Computed values

ωB97M-V//r2SCAN+rVV10 gives the reaction O-AlMe(OiPr)* → O-AlMe(OH)* + MeCH=CH2 (alkene elimination; following O-H* + AlMe2(OiPr) → O-AlMe(OiPr)* + CH4; the grafted Al is bonded to one O and one OH of the surface) on hydroxylated (0001) surface of α-Al2O3 with a bridging OH density of 15.3 nm⁻² (1.37 nm² slab cell) (remark: not checked against measurements) an energy change of reaction, final state = separated products of 0.84 eV, a reaction energy to the adsorbed products, before desorption of 0.38 eV and a desorption energy of the volatile product of 0.45 eV.
rev-vdW-DF2 gives the reaction Al(CH3)F* → AlF* + CH3* on Mo(321) (remark: this method puts whole depositions too far uphill) a reaction energy with each species adsorbed separately of -0.59 eV.
rev-vdW-DF2//r2SCAN+rVV10 predicts that the reaction Si-H* + MoOCl4 → Si-(MoOCl4·H)* on H-terminated 4H-SiC(0001) (one H per surface Si atom) (lateral cell area: 0.98 nm²) (remark: not checked against measurements; on the hexagonally stacked one of this polytype's two terraces) has a ΔE, separated reactants → adsorbed products of -0.27 eV.
ωB97M-V//r2SCAN+rVV10 predicts that the reaction O-H* + MoO2Cl2 → O-MoOCl2(OH)* at a full inhibitor layer of butylphosphonic acid (bound by BuPO3H2 + OH* → PC4H10O3* + H2O; 4.7 per nm²), less one molecule per cell, on amorphous Ta2O5 with 4.7 OH/nm² (lateral cell area: 1.27 nm²) (remark: not checked against measurements; a surface atom is drawn up, over an unknown barrier; one patch of a glass that a learned potential made; the reference layer relaxed to a lower form; the slab has a lower form) has a ΔE, separated reactants → adsorbed products of 0.12 eV.
RPBE//rev-vdW-DF2 gives the Ir(111) surface reaction step IrCl(CO)3(s) + AlH3(s) → Ir(CO)3(s) + AlH3Cl(s), with (s) denoting an adsorbed surface species (remark: this method puts whole depositions too far uphill; a bond is so stretched that an adsorbate may be little more than its pieces) a reaction energy with each species adsorbed separately of -1.72 eV.
r2SCAN+rVV10//rev-vdW-DF2 predicts that the conversion of Ta(NH)Cl5* to Ta(HCl)NCl4* on N-terminated ε-TaN(10-11) (remark: this method puts whole depositions too far uphill) has a reaction energy with each species adsorbed separately of 1.21 eV.
RPBE//rev-vdW-DF2 predicts that the elementary step CH3C(N)CH2O* + O* → CH3C(N)CHO* + OH* on Cu(111) (remark: not checked against measurements) has a reaction energy with each species adsorbed separately of -0.50 eV.
r2SCAN+rVV10//rev-vdW-DF2 gives the reaction cyclo[C(CH3)(O)CHCHCHCH]* → (MeCp)* + O* on Ru(0001) (remark: not checked against measurements) a reaction energy with each species adsorbed separately of -1.54 eV.